Computed values

Within a collision-limit estimate on ωB97M-V//PBE0-D3(BJ), the gas-phase reaction AlCl(OiPr)2 → Al(OiPr)2 + Cl (remark: not checked against measurements) is found to have a log₁₀ of the upper-bound high-pressure-limit rate coefficient in s⁻¹ at 200 °C of -38.8, a log₁₀ of the upper-bound high-pressure-limit rate coefficient in s⁻¹ at 300 °C of -29.0 and a log₁₀ of the upper-bound high-pressure-limit rate coefficient in s⁻¹ at 400 °C of -22.1.
Within a collision-limit estimate on ωB97M-V//PBE0-D3(BJ), the gas-phase reaction Cr(C6H6)(CO)3 → Cr(CO)3 + C6H6 (remark: not checked against measurements; unsure, as CCSD(T) disagrees; a ground state's spin is unsure) is found to have a log₁₀ of the upper-bound high-pressure-limit rate coefficient in s⁻¹ at 200 °C of -7.7, a log₁₀ of the upper-bound high-pressure-limit rate coefficient in s⁻¹ at 300 °C of -2.6 and a log₁₀ of the upper-bound high-pressure-limit rate coefficient in s⁻¹ at 400 °C of 0.9.
the gas-phase reaction ZnCl(OiPr) → ZnCl + OiPr was studied in a collision-limit estimate on r2SCAN-D4//PBE0-D3(BJ) (remark: not checked against measurements), where its log₁₀ of the upper-bound high-pressure-limit rate coefficient in s⁻¹ at 200 °C equals -18.4, its log₁₀ of the upper-bound high-pressure-limit rate coefficient in s⁻¹ at 300 °C equals -11.9 and its log₁₀ of the upper-bound high-pressure-limit rate coefficient in s⁻¹ at 400 °C equals -7.4.
the gas-phase reaction GaMe2 → GaMe + Me was studied in a collision-limit estimate on PBE0-D3(BJ) (remark: not checked against measurements), where its log₁₀ of the upper-bound high-pressure-limit rate coefficient in s⁻¹ at 200 °C equals 0.7, its log₁₀ of the upper-bound high-pressure-limit rate coefficient in s⁻¹ at 300 °C equals 3.6 and its log₁₀ of the upper-bound high-pressure-limit rate coefficient in s⁻¹ at 400 °C equals 5.5.